KNa9(CN2)4(N3)2 (space group P4/mmm) / DFT-r2SCAN / mass per unit volume: 2.01 g/cm3 / cohesive energy: 4.26 eV atom⁻¹
ZrTaAsS (space group P3m1) / r2SCAN+rVV10 / mass per unit volume: 9.01 g/cm3 / formation energy ΔE_cp relative to the most competing phases: 71 meV/atom / cohesive energy: 6.33 eV atom⁻¹ / DOS at the Fermi level: 0.10 per eV per atom
Ni2Cr2Ge2O9 (space group P-3c1) / r2SCAN+U / mass per unit volume: 5.84 g/cm3
LiAl3Si6 (space group Pmma) / DFT-PBEsol / mass per unit volume: 2.31 g/cm3 / formation energy ΔE_cp relative to the most competing phases: 79 meV/atom / DOS at the Fermi level: 0.21 per eV per atom
ScHfIrPtSb2 (space group R3m) / DFT-r2SCAN / mass per unit volume: 11.22 g/cm3 / formation energy ΔE_cp relative to the most competing phases: 13 meV/atom / cohesive energy: 5.88 eV atom⁻¹
Mg6B2N (space group P-6m2) / DFT-r2SCAN / mass per unit volume: 2.16 g/cm3 / formation energy ΔE_cp relative to the most competing phases: 55 meV/atom / cohesive energy: 3.32 eV atom⁻¹ / DOS at the Fermi level: 0.20 per eV per atom
Ca4Nb2O9 (space group P3c1) / DFT-r2SCAN / mass per unit volume: 4.12 g/cm3 / formation energy ΔE_cp relative to the most competing phases: 26 meV/atom / cohesive energy: 6.34 eV atom⁻¹
antimony pentasulfide (Sb2S5) (space group P2_1/c) / r2SCAN+rVV10 / mass per unit volume: 3.83 g/cm3 / formation energy ΔE_cp relative to the most competing phases: 46 meV/atom / cohesive energy: 3.18 eV atom⁻¹ [experimental value: Sb2S5 (amorphous): density 4.12 g/cm³]